crystal	symmetry	system	method	remark	substitutional energy [eV]
antiperovskite Ca3SnO	-	Br_{O} defect, 1 in 8	PBEsol	doubtful	4.98
HfO2	P4_2/nmc	W_{Hf} defect, 1 in 16	r²SCAN+D3(BJ)-ATM	-	6.30
Al3B3P4As2	Cm	Ni substituting for Al (site 1 of 3), 1 in 6	HSE06	-	0.71
monoclinic Ag2CO3	-	Au_{Ag} defect, 1 in 12	PET-OMat-S (machine-learned potential)	-	0.54
tetragonal VIr	-	Au_{V} defect, 1 in 16	r²SCAN+D3(BJ)-ATM	-	1.71
L12 Fe3Ga	Pm-3m	Ag_{Ga} defect, 1 in 8	PBEsol	-	2.09
CsBiO2	C2/c	Pb_{Bi} defect, 1 in 8	r2SCAN	-	1.26
Mg3Au2Zn4	C2/m	Cd_{Zn} defect (next to 2 Au, 6 Mg and 2 Zn), 1 in 16	MACE-MPA-0 (machine-learned potential)	-	0.33
MoP	P-6m2	Ru_{Mo} defect, 1 in 27	PBEsol	doubtful	0.93
MoN	P31c	Pt_{Mo} defect (site 1 of 2), 1 in 24	PBEsol	doubtful: a reported test of magnetic order or of stability may not show what is said of it	4.23
ZnGa2S4	P-42m	As_{S} defect, 1 in 16	LDA	doubtful: it includes the strain energy of another functional's geometry	2.33
MgLaNi2P2	P-3m1	Al_{Mg} defect, 1 in 4	PBEsol	-	-0.14
Y2Pt4ZnGa3	C222	Ge_{Ga} defect (8-fold site), 1 in 9	AM05	doubtful: it includes the strain energy of another functional's geometry	0.16
Ta4ZnGaC2	P-6m2	Ge_{Ga} defect, 1 in 4	r2SCAN	doubtful	0.33
WMo2Cr	P4mm	Re substituting for W, 1 in 8	r²SCAN+SOC	-	0.00
Zn4S3Se	P63mc	Br substituting for Se, 1 in 6	LDA	doubtful: it includes the strain energy of another functional's geometry	1.38
TiMo3Se8	P-6m2	As_{Se} defect (site 2 of 4), 1 in 24	rVV10	-	1.32
LiCNS	Pnma	Te_{S} defect, 1 in 16	r²SCAN+SOC	doubtful: it includes the strain energy of another functional's geometry	1.52
ordered Mg0.25Cd0.75Te	P-43m	Sb_{Te} defect, 1 in 16	AM05	doubtful: it includes the strain energy of another functional's geometry	1.85
NaBa2Ta3O9	P-3m1	S_{O} defect (4-fold site), 1 in 18	SevenNet-l3i5 (machine-learned potential)	-	3.52
Fr3Cu3As2	R-3m	Te substituting for As, 1 in 8	r2SCAN	doubtful	0.32
La2PdCu3As4	P-4m2	Y substituting for La, 1 in 8	PBEsol	-	0.63
TaSn2SSe5	P3m1	Ga_{Sn} defect (next to 6 Se), 1 in 8	MACE-MPA-0 (machine-learned potential)	doubtful: it includes the strain energy of another functional's geometry	0.03
Ca2CoC2N2	Ibam	Ga_{Co} defect, 1 in 4	LDA	-	2.83